Compound, Symmetry, Theory, Result
BiSc6S4, Cmcm, r2SCAN, reflectivity (450 nm) 30 %; reflectivity (550 nm) 50 %; reflectivity (633 nm) 58 %; reflectivity (650 nm) 60 %
LaHfNi2Si2, P-3m1, r2SCAN, 5d-projected local density of states at the Fermi level per eV per lanthanum atom 1.01; 4f-projected local density of states at the Fermi level per eV per lanthanum atom 0.069; 5d-projected local density of states at the Fermi level per eV per hafnium atom 0.42; 3d-projected local density of states at the Fermi level per eV per nickel atom 0.47; 3p-projected local density of states at the Fermi level per eV per silicon atom 0.22
Ba3InNb2O9, P-3m1, r2SCAN, electronic density of states at the Fermi level N(EF) 0.19 per eV per atom
Sc3Ag2Zn4, C2/m, r2SCAN, mean Sc Bader volume 12.0 Å^3; mean Ag Bader volume 23.9 Å^3; mean Zn Bader volume 19.1 Å^3